DFT results

Calculations on Na2Sb2S3Te (Cm) with DFT-PBE yield a mean distance from Sb to its 6 nearest neighbours of 2.894 Å.